First-principles data

HSE06+D3(BJ) predicts that a 2D slab of SbBO3 in P-1, No. 2 (layer count 2) has a me* of 1.19 m₀. rVV10 predicts that a 2D slab of Te2Se in R3m, No. 160 (1-layer slab) has a me* of 0.10 m₀. r2SCAN+D3(BJ) predicts that a 2D slab of In4Se3S in P2/m, No. 10 (layer count 2) has a me* of 0.19 m₀. GGA-PBEsol predicts that Rb2Li4Ac2BiSb3 in Cm (remark: doubtful) has a me* of 0.60 m₀. HSE06+D3 gives a sheet of GaAlS3 in Cmc21 (1 layer) a me* of 0.33 m₀. GGA-PBEsol predicts that Ag6AsPO8 in R3 has a me* of 0.78 m₀. r²SCAN gives barium hafnium zirconium oxide (Ba2HfZr2O8) in C2/m, No. 12 a me* of 1.22 m₀. rev-vdW-DF2 predicts that SnSiO3 in Cmcm, No. 63 (remark: doubtful: the gap is so narrow that the bands may be inverted) has a me* of 0.23 m₀. r²SCAN gives AlGa2BAs4 in Cm, No. 8 a me* of 0.28 m₀. GGA-PBEsol gives TaLa2N3O in Immm, No. 71 (remark: doubtful: the gap is so narrow that the bands may be inverted) a me* of 0.26 m₀. WC predicts that IrSbP in P21/c, No. 14 (remark: doubtful) has a me* of 0.49 m₀. r2SCAN+D3(BJ) predicts that a 2D slab of W2S3Te in P2/m, No. 10 (1-layer slab) has a me* of 0.42 m₀. r²SCAN predicts that GaAgP2Se4S2 in C2, No. 5 has a me* of 0.27 m₀. mTASK gives SnTiS3Se in Pm, No. 6 a me* of 1.16 m₀. rVV10 gives a sheet of Zr3Ti2S10 in C2/m (1 layer) a me* of 0.75 m₀. GGA-PBEsol gives BaSrZnP2 in Cmc21 a me* of 0.32 m₀.